First-principles data

Compound	Symmetry	Case	Theory	Remark	Result
HfPd2Sn	-	film with its surfaces parallel to the (110) planes, about 9 Å thick	HSEsol	-	workfunction 4.32 eV
Ti2VC2	C2/m	(001) surface, 11.0 Å film	GGA-PBEsol	-	DOS within ~0.2 eV of EF 0.742 states/eV per atom
ordered W0.5Mo0.5Ge0.5Si1.5	Cmcm	-	GGA-PBEsol	-	DOS within ~0.4 eV of EF 0.150 states/eV per atom
Sr3Al3Ge2NbO14	P321	-	r²SCAN	-	formation enthalpy -3.00 eV atom⁻¹
Zr5FePt2	Pbam	-	GGA-PBEsol	-	bulk modulus B 134 GPa
Sr3Bi2	P-3m1	(11-20) slab, 8.4 Å film	HSE	-	ionization potential (IP) 3.59 eV
Pd2AgSn4	R-3m	Ga substituting for Sn (10-fold site), 1 in 16	HSE	-	substitution energy -0.10 eV
Ta8Ni	I4/mmm	-	GGA-PBEsol	-	DOS within ~0.2 eV of EF 0.868 states/eV per atom
SrRhGeSi2	I4mm	neutral Rh vacancy, 25-atom cell	GGA-PBEsol	-	DOS within ~0.4 eV of EF 0.364 states/eV per atom
ordered Mg0.5Cd0.125Zn0.375O	Pm	neutral Zn vacancy (site 3 of 3), 32-atom cell	AK13	-	total magnetic moment per cell 2.001 μB; maximum local spin moment 0.526 μB
YScN2	C2/m	(010) slab, 14.9 Å film	GGA-PBEsol	-	surface energy 2.40 J m⁻²
Ti6VRh5	Cmmm	(010) slab, 6.4 Å film	HSE	-	workfunction 4.40 eV
HfNi2Cu	I4/mmm	(100) surface, 7.5 Å film	GGA-PBEsol	-	surface energy 2.39 J m⁻²
CoPtNi2	I-4m2	(100) slab, 9.0 Å film	HSE	doubtful: the run may have ended in a false, metastable or unconverged electronic or spin state	workfunction 4.31 eV
ordered PbSe0.375Te0.625	P-4m2	neutral Te interstitial, 32-atom cell	r²SCAN	-	max. displacement of host atoms 1.372 angstrom
Hf3Ge3N8	C2	Al on the Ge site (site 1 of 2), 1 in 6	r²SCAN	-	substitution energy -1.43 eV